Simulation summary

amorphous In-Ga-Zn oxide (In:Ga:Zn = 2:3:1), O atom (bonded to 1 In, 1 Ga and 1 Zn; 2.70 Å from the defect) at an O vacancy holding one H (charge -1; as H on metal; the missing O was bonded to 2 In and 1 Ga; nearest metals In at 1.6 Å, Ga at 2.4 Å, In at 2.4 Å, Ga at 2.8 Å and Zn at 3.1 Å) by r2SCAN (remark: not checked against measurements; a learned potential made the glass; metals trap two of the electrons, and in HSE06 such forms are almost never as stable as charge +1; without the cell's charged background, about 0.2 eV higher per unit of positive charge; with the core hole its sign may differ) → initial-state O 1s binding energy relative to the average for oxygen in the defect-free film -0.20 eV, initial-state O 1s core-level binding energy shift relative to the same atom in the defect-free structure 0.15 eV
amorphous In-Ga oxide (In:Ga = 1:5), O atom (bonded to 3 Ga; 2.70 Å from the defect) at an O vacancy holding one H (charge +1; as H on metal; the missing O was bonded to 3 Ga; nearest metals Ga at 1.9 Å, Ga at 2.2 Å, Ga at 2.5 Å, Ga at 3.4 Å and Ga at 3.4 Å) by r2SCAN (remark: not checked against measurements; a learned potential made the glass; includes a lasting rearrangement of the glass; without the cell's charged background, about 0.2 eV higher per unit of positive charge; with the core hole its sign may differ) → initial-state O 1s binding energy relative to the average for oxygen in the defect-free film 0.19 eV, initial-state O 1s core-level binding energy shift relative to the same atom in the defect-free structure 0.48 eV